{"formula": "thermal-mode ALD of CoSi2, step 1 Co2(CO)8, step 2 SiCl4, step 3 H2, on the Si-terminated CoSi2(111) growth surface", "case": "doses: 10 Pa for 2 s then 100 Pa for 10 s then 100 Pa for 10 s, with 5 s purges", "xc": "a mean-field microkinetic model on r²SCAN+rVV10//rev-vdW-DF2 (worse than guessing on published processes)", "remark": "this model missed its lab check; growth from the precursor alone may be false; the model has no sink for the precursor's carbon, so any that stays limits growth; self-limited growth, off the film's composition, with solid SiO2 favoured; not yet steady", "net Co growth per cycle (300 °C) [atoms/nm²]": 0.18, "net Si growth per cycle (300 °C) [atoms/nm²]": 0.00}
{"formula": "Co(CO)3(NO)/SiH3Cl thermal ALD of CoSi (Co(CO)3(NO) dosed first) on Co/Si-terminated CoSi(100)", "case": "doses: 10 Pa for 2 s then 100 Pa for 10 s, with 5 s purges", "xc": "a mean-field microkinetic model on r²SCAN+rVV10//rev-vdW-DF2 (worse than guessing on published processes)", "remark": "this model missed its lab check; growth from the precursor alone may be false; the model has no sink for the precursor's carbon, so any that stays limits growth; some by-products' volatility is assumed; saturation is unsure, as dense layers rebuild the surface; the slab's lower magnetic state isn't used; no growth of CoSi, with solid Si3N4 favoured; that may be false, as this functional puts deposition too far uphill", "net Co growth per cycle (100 °C) [atoms/nm²]": 0.00, "net Si growth per cycle (100 °C) [atoms/nm²]": 0.00}